Calculations on the reaction In-O-H* + Ti(OMe)4 → In-O-Ti(OMe)3* + MeOH (next cycle's ligand exchange; following O-H* + InMe3 → O-InMe2* + CH4 and then O-InMe2* + H2O → O-InMe(OH)* + CH4 and then O-InMe(OH)* + H2O → O-In(OH)2* + CH4; the grafted In is bonded to one O and one OH of the surface) on α-cristobalite SiO<sub>2</sub>(101) surface with 4.9 single silanol groups/nm² (slab area 1.63 nm² per cell) with r2SCAN+rVV10 (remark: this method missed its lab check on barriers; the starting surface has a lower form) yield an activation barrier (from the adsorbed state) of 0.95 eV, a transition-state energy (relative to the separated reactants) of -1.17 eV, a reverse barrier (from the adsorbed products) of 0.50 eV and an overall barrier (largest rise from any state to a later one, desorption included) of 1.65 eV.